Calculated properties

According to LAK ΔSCF on r²SCAN geometries, a Zn atom (with a share of the trapped electrons; neighbours O at 1.99, 2.03 and 2.12 Å; nearest metal Ga at 2.46 Å; 4.63 Å from the defect) at interstitial H (charge -1; as a hydroxyl; nearest metals In at 2.6 Å, In at 2.6 Å, Ga at 2.7 Å, Ga at 2.8 Å and In at 2.8 Å) in InGaZnO4 (amorphous, low density, 5.24 g/cm³) (remark: not checked against measurements; a learned potential made the glass; metals trap two of the electrons, and in HSE06 such forms are almost never as stable as charge +1; without the cell's charged background, about 0.2 eV higher per unit of positive charge) has a Zn 2p XPS binding energy shift vs. the mean over Zn atoms in the defect-free film of -0.07 eV.